DFT results

rhombohedral As4PSb3 in R3m | PBEsol | E_mix (ref. AsP and SbAs, both R3m): 39.85 meV atom⁻¹